## γ′-Ni3Al, Ni-site Mg (Mg_Ni), 1 of 24 replaced
MACE-MPA-0 (machine-learned potential) results
substitution energy: 0.57 eV

## Pt4Pd5In4 (No. 2), In-site Zn (Zn_In), 1 of 8 replaced
GGA-PBEsol results
substitution energy: 0.15 eV

## La2OS2 (No. 72), O-site P (P_O), 1 of 6 replaced
LDA results
remark: doubtful: it includes the strain energy of another functional's geometry
substitution energy: 6.89 eV

## Co2Pd3Ni3 (No. 8), Pd-site Cu (Cu_Pd) (next to 4 Co, 5 Ni and 3 Pd), 1 of 9 replaced
r²SCAN results
substitution energy: 0.13 eV

## Sc3In2Al (P4/mmm), Cd substituting for In, 1 in 8
rev-vdW-DF2 results
remark: doubtful: it includes the strain energy of another functional's geometry
substitution energy: 0.26 eV

## Cd2Zn3Te5 (No. 8), Cd-site Ga (Ga_Cd) (site 2 of 2), 1 of 6 replaced
HSE results
remark: doubtful: it includes the strain energy of another functional's geometry
substitution energy: 1.34 eV

## RuTlF6 (No. 148), Ru-site Co (Co_Ru), 1 of 4 replaced
HSE results
remark: doubtful: it includes the strain energy of another functional's geometry
substitution energy: 3.19 eV

## BaPd2P4 (No. 139), P-site S (S_P), 1 of 16 replaced
GGA-PBEsol results
substitution energy: 0.51 eV

## L12 Au3Cu, Au-site Al (Al_Au), 1 of 24 replaced
PET-OMAD-S (machine-learned potential) results
substitution energy: -0.93 eV

## KAs2 (No. 12), K-site Sr (Sr_K), 1 of 12 replaced
optB88-vdW results
remark: doubtful: it includes the strain energy of another functional's geometry
substitution energy: -0.20 eV

## orthorhombic Ba2SiO4 (Pnma), Ge substituting for Si, 1 in 4
vdW-DF-cx results
remark: doubtful: it includes the strain energy of another functional's geometry
substitution energy: 3.87 eV

## lithium niobite (LiNbO2), Li-site Ru (Ru_Li), 1 of 8 replaced
r2SCAN+D3(BJ) results
substitution energy: 7.52 eV